Si3B22C4 [P1, no. 1] by diffusion Monte Carlo on cohesion (with LDA's fixed nodes) -> diffusion Monte Carlo cohesive energy 6.14 eV per atom